First-principles data

NaNiO2 (P21/c), (010) surface, 6.0 Å film
functional: r2SCAN+rVV10
remark: doubtful: it includes the strain energy of another functional's geometry
surface energy: 1.4 J m⁻²

D019 Co3Pt(0001), 6.1-Å-thick slab
functional: HSEsol
remark: doubtful: it includes the strain energy of another functional's geometry
surface energy: 1.6 J m⁻²

LiCe2O3H(100) (Immm, No. 71), 3.4-Å-thick slab
functional: DFT (PBEsol)
surface energy: 0.9 J m⁻²

Ni2CuAl5 (R3m), (11-20) surface, 6.9 Å film
functional: MACE-MPA-0 (machine-learned potential)
surface energy: 1.2 J m⁻²

LaZr2Ir2 (I4/mmm), (100) surface, 4.5 Å film
functional: DFT (PBEsol)
surface energy: 1.5 J m⁻²

MnFe4Co(11-20) (P3m1, No. 156), 7.3-Å-thick slab
functional: SevenNet-0 (machine-learned potential)
surface energy: 2.2 J m⁻²

ordered In0.75Ga0.25P(100) (I-42m, No. 121), 8.7-Å-thick slab
functional: MS-PBEl
remark: doubtful: it includes the strain energy of another functional's geometry
surface energy: 0.9 J m⁻²

Ag2CuAl(110) (P4mm, No. 99), 4.3-Å-thick slab
functional: PET-MAD-S 1.6 (machine-learned potential)
surface energy: 1.2 J m⁻²

CoPt2Cu4(100) (Immm, No. 71), 5.3-Å-thick slab
functional: EAM (force field)
surface energy: 2.4 J m⁻²

Sb4Se3Te3 (Immm), (010) surface, 9.1 Å film
functional: DFT-LDA
remark: doubtful: it includes the strain energy of another functional's geometry
surface energy: 0.3 J m⁻²

Fe7Ga3(110) (C2/m, No. 12), 10.5-Å-thick slab
functional: PET-OMat-S (machine-learned potential)
surface energy: 2.0 J m⁻²

BaAuSn(100) (Imm2, No. 44), 9.9-Å-thick slab
functional: MS0
remark: doubtful: it includes the strain energy of another functional's geometry
surface energy: 0.7 J m⁻²